Computed values

formula; space group; method; energy of formation [eV per atom]
tetragonal Ba₂CaO₂Br₂; I4/mmm, no. 139; DFT-r2SCAN; -2.8
cubic Zr₂TiN₄; Fd-3m, no. 227; DFT-r2SCAN; -1.6